With DFT-LDA, we obtain for TiMo2Sn in Ama2 a density of states within about 0.2 eV of the Fermi level of 0.603 states/eV per atom. Calculations on InS3Sb in Pmn2_1 with PET-OMAD-S+D3(BJ) (machine-learned potential) yield a shear modulus (Hill average) of 13.67 GPa, a Young's modulus (Hill average) of 35.59 GPa and a Poisson's ratio (Hill average) of 0.302. Calculations on Ag4F3H in Pm-3m with PET-MAD-S 1.6+D3(BJ) (machine-learned potential) yield a volume of 14.0 Å³ per atom. Calculations on Ba3Y in P-6m2 with HISS (remark: without LO-TO splitting) yield a top optical phonon of 102 cm⁻¹. Calculations on ceria (CeO2) in Fm-3m (+1.5% biaxial strain in the (111) plane) with r2SCAN meta-GGA yield a lattice constant a of 5.459 Å, a density of 7.030 g/cm³, a mean distance to the nearest neighbour of 2.318 Å, a shortest distance from Ce to its first shell of neighbours of 2.318 Å, a longest distance from Ce to its first shell of neighbours of 2.379 Å and a strain normal to the (111) plane of -1.687 %. In the lab, unstrained CeO2 (cubic, Fm-3m) shows a density of 7.3 g/cm³. In the lab, unstrained CeO2 (fluorite, Fm-3m) shows a = 5.412 Å (calcined powder before redox cycling, XRD). Calculations on Hg3MgS2Te2 in Amm2 with HSE06 hybrid DFT yield a calculated band gap of 0.53 eV. With DFT-LDA, we obtain for AlLiSe2 in I-42d an energy of formation of -1.12 eV per atom. With r2SCAN meta-GGA, we obtain for AgAlSeTe in I2_12_12_1 a volume of 27.6 Å³ per atom. With MACE-MPA-0 (machine-learned potential), we obtain for K2O in Pnma a lowest optical phonon at the zone centre (negative if imaginary) of 53.34 cm⁻¹. Calculations on InSn in P4/mmm with HSE06 hybrid DFT (remark: doubtful) yield a mean Fermi velocity of 12.44 10⁵ m/s. With HSEsol, we obtain for In5P4Sb in Cm a volume of 26.6 Å³ per atom. Calculations on Al3Mg2O8Sc in R-3m with GW (G₀W₀@r2SCAN) yield a calculated band gap of 7.30 eV. With HISS, we obtain for Sc2PdGa3 in P3m1 a calculated band gap of 0.00 eV. Calculations on Ba2PdSe in R-3m with MACE-MPA-0 (machine-learned potential) (remark: without LO-TO splitting) yield a top optical phonon of 110 cm⁻¹. With HSE06 hybrid DFT, we obtain for VCrB2 in Amm2 (at 5 GPa) a density of states within about 0.2 eV of the Fermi level of 0.344 states/eV per atom and a mean Fermi velocity of 5.024 10⁵ m/s. With r2SCAN+D3(BJ), we obtain for BaHf3O8Sr in Cm (remark: doubtful) a hole mass (harmonic mean over directions) of 3.448 m_e.